Simulation summary

Compound; Case; Functional; Remark; Result
Σ85 (13 1 0)[001] symmetric tilt grain boundary in bcc W; -; PBEsol + Landauer transport; the same calculation in r2SCAN missed its lab check; "RA 0.372 fΩ m²; average electron reflection coefficient 26.4 %; ballistic Landauer conductance per unit area 0.7082 ×10¹⁵ S/m²"
Σ5 (001) twist grain boundary in fluorite NiSi2; -; r²SCAN + Landauer transport; "this method missed its lab check on pure metals' clean boundaries; a lower structure may exist; may not be converged"; "RA 4.17 fΩ m²; average electron reflection coefficient 68.0 %; ballistic Landauer conductance per unit area 0.1629 ×10¹⁵ S/m²"
WSi2–C–WSi2 sandwich with C11b-structure (110) leads and 7.1 interlayer atoms per nm²; bottom-to-top order, close-packed directions parallel; r²SCAN + Landauer transport; "this method missed its lab check on sharp joins of pure metals; an idealized interface; sensitive to the cell, as the crystal has few channels; a lower structure may exist"; "RA 6.69 fΩ m²; average electron reflection coefficient 46.8 %; ballistic Landauer conductance per unit area 0.06999 ×10¹⁵ S/m²"
asymmetric grain boundary in FeB-type TiSi with boundary planes (7 -1 2) and (5 -3 -2) and a misorientation angle of 51°; -; PBEsol + Landauer transport; "the same calculation in r2SCAN missed its lab check on pure metals' clean boundaries; a lower structure may exist"; "RA 5.74 fΩ m²; mean probability of electron backscattering into the (7 -1 2) grain for incidence from that grain 58.6 %; mean probability of electron backscattering into the (5 -3 -2) grain for incidence from that grain 59.0 %; ballistic Landauer conductance per unit area 0.1025 ×10¹⁵ S/m²"
CsCl-type RhAl(110)–C–CsCl-type RhAl(110) junction with 8 C atoms per nm²; bottom-to-top order, close-packed directions parallel; LAK + Landauer transport; "the same calculation in r2SCAN missed its lab check on sharp joins of pure metals; an idealized interface"; "RA 2.01 fΩ m²; average electron reflection coefficient 44.7 %; ballistic Landauer conductance per unit area 0.2227 ×10¹⁵ S/m²"
Al-terminated θ-CuAl2(110) / 11 atomic planes of Ta-terminated rock-salt TaN(111) / Al-terminated θ-CuAl2(110) junction; stack listed bottom to top, 3:7:3 surface unit cells, maximum strain 2.1%, twist between close-packed rows of successive crystals 17° then 17°; r²SCAN + Landauer transport; "this method missed its lab check on sharp joins of pure metals; an idealized interface; may not be converged; a lower structure may exist"; "RA 5.44 fΩ m²; average electron reflection coefficient 83.0 %; ballistic Landauer conductance per unit area 0.1524 ×10¹⁵ S/m²"
the (10-14)[1-210] symmetric tilt grain boundary in hcp Zr; -; PBEsol + Landauer transport; "the same calculation in r2SCAN missed its lab check; may include another fault beside the boundary; may depend on the cell's size; the boundary changed form in its last relaxation"; "RA 2.84 fΩ m²; average electron reflection coefficient 64.0 %; ballistic Landauer conductance per unit area 0.2254 ×10¹⁵ S/m²"
the C11b MoSi2(110) / 7.1 H atoms per nm² / C11b MoSi2(110) junction; listed from the bottom up, close-packed rows parallel; PBEsol + Landauer transport; "the same calculation in r2SCAN missed its lab check on sharp joins of pure metals; an idealized interface; sensitive to the cell, as the crystal has few channels; a lower structure may exist"; "RA 12.9 fΩ m²; average electron reflection coefficient 61.1 %; ballistic Landauer conductance per unit area 0.04717 ×10¹⁵ S/m²"
the Σ51 (117)[1-10] symmetric tilt grain boundary in rock-salt ZrN; -; LAK + Landauer transport; the same calculation in r2SCAN missed its lab check on pure metals' clean boundaries; "RA 1.49 fΩ m²; average electron reflection coefficient 61.4 %; ballistic Landauer conductance per unit area 0.4135 ×10¹⁵ S/m²"
the Si-terminated fluorite CoSi2(111) / MnP-type NiSi(010) junction; listed from the bottom up, matched at 9:4 surface cells, strained by up to 2.3%, each crystal's close-packed rows turned from the last one's by 14°; PBEsol + Landauer transport; "the same calculation in r2SCAN missed its lab check on sharp joins of pure metals; an idealized interface"; "RA 2.25 fΩ m²; mean probability of reflection for electrons arriving from the underlying CoSi2 67.6 %; average electron reflection probability on incidence from the upper NiSi 52.6 %; ballistic Landauer conductance per unit area 0.2676 ×10¹⁵ S/m²"
Σ19 (532)[-111] symmetric tilt grain boundary in fcc Ir; -; r²SCAN + Landauer transport; "this method missed its lab check; may not be converged"; "RA 0.642 fΩ m²; average electron reflection coefficient 56.2 %; ballistic Landauer conductance per unit area 0.8751 ×10¹⁵ S/m²"
bcc Nb(110) / bcc W(110) junction; stack given from the bottom up, maximum strain 2.1%, parallel close-packed rows; PBEsol + SOC + Landauer transport; "the same calculation in r2SCAN missed its lab check; an idealized interface"; "RA 1.39 fΩ m²; mean probability of electron backscattering into the lower Nb for incidence from that side 76.9 %; R̄ (incident from top W) 39.7 %; ballistic Landauer conductance per unit area 0.4204 ×10¹⁵ S/m²"
bcc molybdenum (110) junction containing 7.1 fluorine atoms per square nanometre at the interface; bottom-to-top order, close-packed directions parallel; PBEsol + Landauer transport; "the same calculation in r2SCAN missed its lab check on sharp joins of pure metals; an idealized interface"; "RA 0.710 fΩ m²; average electron reflection coefficient 45.9 %; ballistic Landauer conductance per unit area 0.6460 ×10¹⁵ S/m²"
Si-terminated fluorite CoSi2(111) / 7 atomic planes of Ta-terminated rock-salt TaN(111) / Si-terminated fluorite CoSi2(111) junction; bottom-up layer order, 9:13:9 surface meshes in the common cell, largest strain 0.4%, in-plane misorientation of close-packed rows 14° between layers 1 and 2 and 14° between layers 2 and 3, crystal axes of the two leads aligned; LAK + Landauer transport; "the same calculation in r2SCAN missed its lab check on sharp joins of pure metals; an idealized interface; a lower structure may exist"; "RA 6.42 fΩ m²; average electron reflection coefficient 84.0 %; ballistic Landauer conductance per unit area 0.1308 ×10¹⁵ S/m²"
asymmetric 50.1° grain boundary (2 -3 0)/(-2 8 -7) (Σ39) in fluorite CoSi2; -; r²SCAN + Landauer transport; "this method missed its lab check on pure metals' clean boundaries; a lower structure may exist"; "RA 2.05 fΩ m²; mean probability of electron backscattering into the (2 -3 0) grain for incidence from that grain 62.1 %; mean probability of electron backscattering into the (-2 8 -7) grain for incidence from that grain 62.3 %; ballistic Landauer conductance per unit area 0.3042 ×10¹⁵ S/m²"
Σ27 (115)[1-10] symmetric tilt grain boundary in rock-salt TiC; -; LAK + Landauer transport; the same calculation in r2SCAN missed its lab check on pure metals' clean boundaries; "RA 19.0 fΩ m²; average electron reflection coefficient 85.8 %; ballistic Landauer conductance per unit area 0.04527 ×10¹⁵ S/m²"
hcp Ru(0001) / L12 Al3Li(111) junction; lowest layer listed first, 4 and 1 surface cells matched, strain within 2.3%, close-packed rows parallel; PBEsol + Landauer transport; "the same calculation in r2SCAN missed its lab check on sharp joins of pure metals; an idealized interface"; "RA 1.34 fΩ m²; mean probability of electron backscattering into the lower Ru for incidence from that side 72.2 %; average electron reflection probability on incidence from the upper Al3Li 51.6 %; ballistic Landauer conductance per unit area 0.4621 ×10¹⁵ S/m²"
antiphase boundary on (1 1 0) with displacement vector 1/2[1 -1 0] in L12 Al3Li; -; PBEsol + Landauer transport; the same calculation in r2SCAN missed its lab check on pure metals' clean boundaries; "RA 0.187 fΩ m²; average electron reflection coefficient 15.1 %; ballistic Landauer conductance per unit area 0.8047 ×10¹⁵ S/m²"
Σ59 (553)[1-10] symmetric tilt grain boundary in CsCl-type NiAl; -; PBEsol + Landauer transport; the same calculation in r2SCAN missed its lab check on pure metals' clean boundaries; "RA 0.795 fΩ m²; average electron reflection coefficient 45.9 %; ballistic Landauer conductance per unit area 0.5780 ×10¹⁵ S/m²"
the L10 TiAl(101) / 4 atomic planes of hcp Ru(0001) / L10 TiAl(101) junction; listed from the bottom up, matched at 2:4:2 surface cells, strained by up to 2.7%, close-packed rows parallel, the two leads aligned; PBEsol + Landauer transport; "the same calculation in r2SCAN missed its lab check on sharp joins of pure metals; an idealized interface; its magnetic state is unsure"; "RA 1.44 fΩ m²; average electron reflection coefficient 55.8 %; ballistic Landauer conductance per unit area 0.3883 ×10¹⁵ S/m²"
fcc Cu(001) / 4 atomic planes of rock-salt TiN(001) / fcc Cu(001) junction; stack listed bottom to top, 13:10:13 surface unit cells, maximum strain 2.4%, twist between close-packed rows of successive crystals 15° then 15°; LAK + Landauer transport; "the same calculation in r2SCAN missed its lab check on sharp joins of pure metals; an idealized interface"; "RA 2.21 fΩ m²; average electron reflection coefficient 70.9 %; ballistic Landauer conductance per unit area 0.3208 ×10¹⁵ S/m²"
CsCl-type NiAl(110) / Al-terminated θ-CuAl2(110) junction; lowest layer listed first, 7 and 4 surface cells matched, strain within 2.6%, close-packed rows parallel; r²SCAN + Landauer transport; "this method missed its lab check on sharp joins of pure metals; an idealized interface; may not be converged; a lower structure may exist"; "RA 0.949 fΩ m²; mean probability of reflection for electrons arriving from the underlying NiAl 51.5 %; average electron reflection probability on incidence from the upper CuAl2 42.9 %; ballistic Landauer conductance per unit area 0.4975 ×10¹⁵ S/m²"
fcc Cu(111) / 1 atomic plane of hcp Ru(0001) / fcc Cu(111) junction; listed from the bottom up, coherent, strained by up to 6.5%, close-packed rows parallel, the two leads aligned; LDA + Landauer transport; "the same calculation in r2SCAN missed its lab check on sharp joins of pure metals; an idealized interface; its magnetic state is unsure"; "RA 0.348 fΩ m²; average electron reflection coefficient 28.0 %; ballistic Landauer conductance per unit area 0.8046 ×10¹⁵ S/m²"
Σ27 (115)[1-10] symmetric tilt grain boundary in rock-salt HfN; -; PBEsol + Landauer transport; the same calculation in r2SCAN missed its lab check on pure metals' clean boundaries; "RA 2.12 fΩ m²; average electron reflection coefficient 70.0 %; ballistic Landauer conductance per unit area 0.3309 ×10¹⁵ S/m²"
the Σ13 (31-40) twin boundary in WC-type WC; -; r²SCAN + Landauer transport; this method missed its lab check on pure metals' clean boundaries; "RA 20.3 fΩ m²; average electron reflection coefficient 84.5 %; ballistic Landauer conductance per unit area 0.04164 ×10¹⁵ S/m²"
the hcp Ru(0001) / I4/mmm Pt2Si(112) junction; listed from the bottom up, matched at 15:4 surface cells, strained by up to 1.9%, close-packed rows parallel; PBEsol + SOC + Landauer transport; "the same calculation in r2SCAN missed its lab check on sharp joins of pure metals; an idealized interface"; "RA 1.82 fΩ m²; mean probability of electron backscattering into the lower Ru for incidence from that side 78.9 %; average electron reflection probability on incidence from the upper Pt2Si 50.3 %; ballistic Landauer conductance per unit area 0.3541 ×10¹⁵ S/m²"
the Ti-terminated rock-salt TiN(111) / Al-terminated θ-CuAl2(110) junction; listed from the bottom up, matched at 19:7 surface cells, strained by up to 1.4%, each crystal's close-packed rows turned from the last one's by 10°; PBEsol + Landauer transport; "the same calculation in r2SCAN missed its lab check on sharp joins of pure metals; an idealized interface; may not be converged"; "RA 2.23 fΩ m²; mean probability of reflection for electrons arriving from the underlying TiN 75.8 %; average electron reflection probability on incidence from the upper CuAl2 66.1 %; ballistic Landauer conductance per unit area 0.3184 ×10¹⁵ S/m²"
Σ21 (111) twist grain boundary in fcc Al; -; LAK + Landauer transport; the same calculation in r2SCAN missed its lab check; "RA 0.289 fΩ m²; average electron reflection coefficient 28.3 %; ballistic Landauer conductance per unit area 0.9823 ×10¹⁵ S/m²"
the Σ3 (11-1)/(-1-15)[1-10] asymmetric tilt grain boundary in fcc Cu; -; r²SCAN + Landauer transport; "this method missed its lab check; a lower structure may exist"; "RA 0.120 fΩ m²; mean probability of electron backscattering into the (11-1) grain for incidence from that grain 11.3 %; mean probability of electron backscattering into the (-1-15) grain for incidence from that grain 12.4 %; ballistic Landauer conductance per unit area 0.9896 ×10¹⁵ S/m²"
asymmetric 43.2° grain boundary (5 -8 4)/(-10 -2 1) (Σ35) in L12 Al3Lu; -; PBEsol + Landauer transport; "the same calculation in r2SCAN missed its lab check on pure metals' clean boundaries; a form of nearly equal energy has another resistance"; "RA 1.82 fΩ m²; mean probability of electron backscattering into the (5 -8 4) grain for incidence from that grain 51.5 %; mean probability of electron backscattering into the (-10 -2 1) grain for incidence from that grain 53.1 %; ballistic Landauer conductance per unit area 0.2871 ×10¹⁵ S/m²"
the N-terminated rock-salt TaN(111) / bcc Mo(110) junction; listed from the bottom up, matched at 5:6 surface cells, strained by up to 0.7%, each crystal's close-packed rows turned from the last one's by 19°; PBEsol + SOC + Landauer transport; "the same calculation in r2SCAN missed its lab check on sharp joins of pure metals; an idealized interface"; "RA 1.66 fΩ m²; mean probability of reflection for electrons arriving from the underlying TaN 73.5 %; R̄ (incident from top Mo) 65.0 %; ballistic Landauer conductance per unit area 0.4175 ×10¹⁵ S/m²"
L12 Al3Sc(111) / 7 atomic planes of N-terminated rock-salt TiN(111) / L12 Al3Sc(111) junction; stacked bottom to top, 1:4:1 surface unit cells, max. strain 2.3%, parallel close-packed directions, aligned electrodes; r²SCAN + Landauer transport; "this method missed its lab check on sharp joins of pure metals; an idealized interface"; "RA 4.82 fΩ m²; average electron reflection coefficient 72.2 %; ballistic Landauer conductance per unit area 0.1499 ×10¹⁵ S/m²"